Simulation summary

rhombohedral Bi in R-3m, (0001) surface, 3.9 Å film / r²SCAN+D4 / surface energy: 0.23 J/m² [experiment: Bi (phase not stated): mean surface energy 0.55 J/m² (523 K)]
tetragonal germanium disulfide(110) surface in I-42d, #122, 9.8 Å thick film / r2SCAN meta-GGA / conduction band minimum below the vacuum level: 4.59 eV